When self-trapped holes (a peroxide at charge +2) in amorphous InGaZnO4 (cooled at 270 K/ps) (on atoms within a few Å of an O site at the VBM, initial bond lengths O–Zn 1.94, 1.99, 2.00 Å and O–In 2.22 Å) is calculated with HSE06 hybrid DFT (remark: a learned potential made the glass; not checked against measurements, and a related check on crystals missed; a single hole may be bound too weakly; one site in one model; includes a lasting rearrangement of the glass), the (+2/+1) double donor level below the conduction band is 1.00 eV, the (+1/0) donor level below the conduction band is 1.57 eV, the (+2/+1) double donor level above the valence band is 1.61 eV and the (+1/0) donor level above the valence band is 1.04 eV.